amorphous Al2O3 with 7.2 OH per nm², surface Al atom (bonded to 5 O, and to O of the adsorbate; 1.9 Å below the adsorbate-free surface's top heavy atom) beside intact adsorbed acetone, coverage 0.90 per nm²; r²SCAN ΔSCF on r²SCAN+rVV10 geometries (remark: one small patch, and a learned potential made the glass; the surface is metastable, as it has a lower form); core-level Al 2p3/2 binding-energy shift (relative to the substrate's own line): 0.69 eV; initial-state part of the Al 2p3/2 shift (relative to the substrate's own line): 0.57 eV; final-state (screening) part of the Al 2p3/2 shift (relative to the substrate's own line): 0.12 eV